DFT results

HSE06 on r²SCAN+rVV10 geometries predicts that scandium-doped tetragonal Hf0.5Zr0.5O2 (space group P42/nmc) with Sc on 6.25% of its cation sites and compensating vacancies on 1.56% of its O sites (epitaxially strained to the (111) plane of the polar phase at +2% biaxial strain, in its own lowest-energy orientation, single Hf15Zr15Sc2O63 SQS) (remark: the same calculation in r2SCAN+rVV10 missed its lab check; the tetragonal cell is distorted, and is tetragonal only on average) has an energy relative to the polar Pca21 film of 19.7 meV per formula unit.
GGA-PBEsol predicts that Pca2₁ HfO2 with 6.25% Ce on the cation sites (epitaxially strained to the (111) plane of the polar phase at +2% biaxial strain, in its own lowest-energy orientation, single Hf30Ce2O64 SQS) (remark: not checked against measurements) has an energy relative to the polar Pca21 film of 0.0 meV per formula unit.
r2SCAN meta-GGA predicts that gadolinium-doped tetragonal Hf0.5Zr0.5O2 (space group P42/nmc) with Gd on 6.25% of its cation sites and compensating vacancies on 1.56% of its O sites (epitaxially strained to the (111) plane of the polar phase at -1% biaxial strain, in its own lowest-energy orientation, single Hf15Zr15Gd2O63 SQS) (remark: the same calculation in r2SCAN+rVV10 missed its lab check) has an energy relative to the polar Pca21 film of 14.4 meV per formula unit.
DFT-LDA predicts that HfO2:Ba (3.12 cat%) in the monoclinic P21/c phase with compensating V_O on 1.56% of sites (epitaxially strained to the (001) plane of the polar phase at +1% biaxial strain, in its own lowest-energy orientation, single Hf31BaO63 SQS) (remark: not checked against measurements) has an energy relative to the polar Pca21 film of -33.8 meV per formula unit.
r²SCAN+rVV10 gives orthorhombic antipolar ZrO2 (space group No. 61, Pbca) containing barium on 3.12% of its cation sites and charge-balancing oxygen vacancies on 1.56% of its O sites (epitaxially strained to the (111) plane of the polar phase at 0% biaxial strain, in its own lowest-energy orientation, single Zr31BaO63 SQS) (remark: not checked against measurements) an energy relative to the polar Pca21 film of -13.2 meV per formula unit.
DFT-LDA gives m-phase HfO2 (P21/c) with a silicon content of 6.25% of all cations (epitaxially strained to the (001) plane of the polar phase at -2% biaxial strain, in its own lowest-energy orientation, single Hf30Si2O64 SQS) (remark: not checked against measurements) an energy relative to the polar Pca21 film of -45.4 meV per formula unit.
r2SCAN meta-GGA predicts that Pca2₁ Hf0.5Zr0.5O2 with 3.12% Ca on cation sites, compensated by vacancies on 1.56% of O sites (epitaxially strained to the (111) plane of the polar phase at +3% biaxial strain, in its own lowest-energy orientation, single Zr16Hf15CaO63 SQS) (remark: not checked against measurements) has an energy relative to the polar Pca21 film of 0.0 meV per formula unit.
r2SCAN meta-GGA predicts that polar orthorhombic (Pca21) Hf0.5Zr0.5O2 with Y on 6.25% of the cation sites and compensating vacancies on 1.56% of the O sites (clamped to the polar phase's (001) plane at -2% biaxial strain, in its own lowest orientation, one quasi-random Hf15Zr15Y2O63 cell) (remark: not checked against measurements) has an energy relative to the polar Pca21 film of -23.4 meV per formula unit.
DFT-LDA gives antipolar orthorhombic (Pbca) HfO2 (clamped to the polar phase's (101) plane at -3% biaxial strain, in its own lowest orientation) (remark: not checked against measurements) an energy relative to the polar Pca21 film of -33.3 meV per formula unit.
r2SCAN meta-GGA gives Pca2₁ ZrO2 with 6.25% Sc on cation sites, compensated by vacancies on 1.56% of O sites (epitaxially strained to the (001) plane of the polar phase at -1% biaxial strain, in its own lowest-energy orientation, single Zr30Sc2O63 SQS) (remark: not checked against measurements) an energy relative to the polar Pca21 film of 0.0 meV per formula unit.
HSE06 on r²SCAN+rVV10 geometries predicts that Pca2₁ ZrO2 with 6.25% Ce on the cation sites (epitaxially strained to the (001) plane of the polar phase at -3% biaxial strain, in its own lowest-energy orientation, single Zr30Ce2O64 SQS) (remark: not checked against measurements) has an energy relative to the polar Pca21 film of -57.0 meV per formula unit.
r2SCAN meta-GGA gives the non-polar Pbcn phase of Hf0.5Zr0.5O2 with 6.25% of the cations replaced by Ti (epitaxially strained to the (001) plane of the polar phase at -3% biaxial strain, in its own lowest-energy orientation, single Hf15Zr15Ti2O64 SQS) (remark: not checked against measurements) an energy relative to the polar Pca21 film of -44.0 meV per formula unit.
HSE06 on r²SCAN+rVV10 geometries predicts that magnesium-doped o-HfO2 (Pbcn), dopant content 3.12% of cation sites, compensating oxygen-vacancy content 1.56% of oxygen sites (epitaxially strained to the (001) plane of the polar phase at -2% biaxial strain, in its own lowest-energy orientation, single Hf31MgO63 SQS) (remark: not checked against measurements) has an energy relative to the polar Pca21 film of -26.6 meV per formula unit.